DFT results

Task: estimate the PBEsol result for AlFe4Hf5 in P4/mmm (remark: doubtful).
Answer: spin polarisation near the Fermi level 44.84 %

Task: estimate the PBEsol result for LaN4Sm3 in Pm-3m (-1.2% [110] uniaxial strain).
Answer: spin polarisation near the Fermi level 98.92 %, largest spin moment on one atom 5.079 μB, energy relative to the unstrained cell 1.409 meV/atom and uniaxial stress, positive in tension -2.339 GPa

Task: estimate the PBEsol result for CoNi2Ru5 in I4/mmm.
Answer: spin polarisation near the Fermi level -4.36 %, largest spin moment on one atom 1.135 μB, magnetocrystalline anisotropy (positive for an easy axis) 0.001 meV/atom, magnetocrystalline anisotropy per volume (positive for an easy axis) 0.007 MJ/m³ and orbital moment of the most magnetic element 0.072 μB

Q: What does r2SCAN give for CdF6Os in R-3?
A: The spin polarisation near the Fermi level is -100 % and the largest spin moment on one atom is 1.642 μB.

Q: What does PBEsol give for Ni2Cu3 in Immm (+2% biaxial strain in the (100) plane, other dimensions held) (remark: doubtful)?
A: The spin polarisation near the Fermi level is -28.23 %.

Q: What does PBEsol give for CoFeMn2 in Pmmm (lattice parameters set to FeCoPt2 values) (remark: doubtful)?
A: The spin polarisation near the Fermi level is -11.09 % and the largest spin moment on one atom is 3.061 μB.

Q: What does HSEsol give for CdNiPt4 in P4/mmm (remark: doubtful)?
A: The spin polarisation near the Fermi level is -19.28 %.

Q: What does PBEsol give for EuHg in Pm-3m (started as Pnma)?
A: The spin polarisation near the Fermi level is 80.71 %, the largest spin moment on one atom is 6.836 μB and the energy relative to the CsCl type structure is -1.63 meV/atom.

Q: What does v2-sregTM give for MoSn2S2Se4 in C2/m (remark: doubtful)?
A: The spin polarisation near the Fermi level is 37.26 %.

Q: What does LDA (VWN) give for EuGa6Ni in P4/mmm (remark: doubtful)?
A: The spin polarisation near the Fermi level is 27.22 %.

Q: What does PBEsol give for NiRh3 in P6_3/mmc?
A: The spin polarisation near the Fermi level is -14.42 %.

Q: What does LDA give for HfTi2Cr2N5 in R-3m (remark: not the ground state; doubtful)?
A: The spin polarisation near the Fermi level is 3.33 %.